Simulation summary

We ran r²SCAN+rVV10 on SnAg₂BaSe₂S₂ (space group C2, No. 5) and found that its density of states effective mass for electrons is 0.30 m₀, its NC (300 K) is 4.1e+18 cm^-3, its energy offset of the second conduction band from the first is 1.49 eV, its hole effective mass mh* is 0.43 m₀, its mdh* is 0.44 m₀ and its valence-band effective DOS at room temperature is 7.4e+18 cm^-3.
We ran r²SCAN+U on Mn₂CaO₄ (space group Pnma, No. 62) and found that its density of states effective mass for electrons is 2.8 m₀, its NC (300 K) is 1.2e+20 cm^-3, its energy of the next same-spin conduction band above the lowest conduction band is 0.32 eV, its hole effective mass mh* is 2.6 m₀, its mdh* is 5.8 m₀ and its valence-band effective DOS at room temperature is 3.5e+20 cm^-3.
When Rb2SnCl6 (space group Fm-3m) is calculated with r²SCAN+rVV10, the density of states effective mass for electrons is 0.48 m₀, the NC (300 K) is 8.5e+18 cm^-3, the energy offset of the second conduction band from the first is 3.53 eV, the hole effective mass mh* is 2.0 m₀, the mdh* is 7.6 m₀ and the valence-band effective DOS at room temperature is 5.3e+20 cm^-3.
When Li₅NI₂ (space group Immm, No. 71) is calculated with r2SCAN, the density of states effective mass for electrons is 0.75 m₀, the NC (300 K) is 1.6e+19 cm^-3, the energy offset of the second conduction band from the first is 1.12 eV, the hole effective mass mh* is 6.0 m₀, the mdh* is 9.9 m₀ and the valence-band effective DOS at room temperature is 7.8e+20 cm^-3.